DFT results

| crystal | symmetry | system | functional | remark | magnetic moment [μB per atom] |
|---|---|---|---|---|---|
| tetragonal Sc3CoIn2 | P4/mmm | - | vdW-DF2 | - | 0.1 |
| Ru3Co2Cu | Amm2 | (010) surface, 7.9 Å film | r²SCAN | - | 0.9 |
| Fe4Pt3Ni | P4/mmm | - | HSE | - | 1.8 |
| (100) monoclinic Fe2Pd8Al surface | C2/m | 19.8 Å thick layer | LDA | - | 0.7 |
| (001) orthorhombic Pu2Pt surface | Pnma | 13.8 Å thick layer | GGA-PBEsol | - | 3.9 |
| (111) cubic MoO2 surface | Fm-3m | 8.5 Å thick layer | HISS | - | 0.7 |
| Co4Pt4Ni5Rh | Pm | - | GGA-PBEsol | - | 0.8 |
| tetragonal Ta2WCo12 | I4/m | - | MS0 | - | 1.1 |
| (10-10) hexagonal CrIr2 surface | P-62m | 18.5 Å thick layer | r²SCAN | - | 0.4 |
| (100) tetragonal YMnFeSi2 surface | I-4m2 | 5.8 Å thick layer | mBEEF | - | 1.0 |
| KGeVCl6 | P312 | (11-20) surface, 9.8 Å film | r2SCAN+rVV10 | - | 0.2 |
| orthorhombic RuCrO4 | Cmmm | - | r2SCAN+rVV10 | doubtful | 0.0 |
| (001) monoclinic Ti2V2C3 surface | C2/m | 9.9 Å thick layer | r²SCAN | - | 0.2 |
| Ti5Ga3 | I4/mcm | (101) surface, 11.1 Å film | r²SCAN | doubtful | 0.5 |
| Fe3Al2B2 | Cmmm | (100) surface, 7.2 Å film | r²SCAN | - | 0.7 |
| (100) monoclinic MnFe2Ni3 surface | C2/m | 14.9 Å thick layer | r2SCAN+rVV10 | - | 2.0 |
| (100) tetragonal CaMnRuSi2 surface | I-4m2 | 6.0 Å thick layer | GGA-PBEsol | - | 0.6 |
| (10-10) rhombohedral IrNi surface | R-3m | 3.8 Å thick layer | HSE | - | 1.0 |
| tetragonal CoNi2Zn | I4/mmm | - | r2SCAN+rVV10 | - | 0.7 |
| (110) LiMgPdSn-type TiFeCoSn surface | - | 6.3 Å thick layer | SOGGA | - | 0.4 |
| tetragonal ZrMoO4 | I41/amd | - | HISS | - | 0.3 |
| TiMnRhGe | - | (110)-oriented slab, approx. thickness 13 Å, Pb instead of the outermost Ge | r²SCAN | doubtful: the cells may be in different spin or electronic states, so their differences needn't come from the stated change | 0.3 |
| (100) tetragonal UPd2Ge2 surface | I4/mmm | 6.1 Å thick layer | r²SCAN | not the ground state | 0.6 |
| tetragonal BaSrRu2O6 | I-42m | - | r²SCAN | - | 0.4 |
| Pd4Ni | I4/mmm | (101) surface, 8.1 Å film | MS1 | - | 0.6 |
| (110) cubic TiIrCoSi surface | F-43m | 8.3 Å thick layer | LDA | not the ground state | 0.1 |
| InCo3N | Pm-3m | - | N12 | - | 0.5 |
| monoclinic FeTaTe3 | P21/m | 2D form, 1L | HSE06+D3(BJ) | - | 0.5 |
| YMnAu4 | - | (110)-oriented slab, approx. thickness 8 Å, Cu instead of the outermost Au | HSE | - | 0.8 |
| (110) tetragonal Y2CoZn surface | P4/mmm | 7.2 Å thick layer | HSE | - | 0.2 |
| MnAu3 | - | (0001)-oriented slab, approx. thickness 9 Å, Pd instead of the outermost Au | GGA-PBEsol | - | 1.1 |
| cubic HoPdBi | F-43m | - | PBEsol+SOC | - | 1.2 |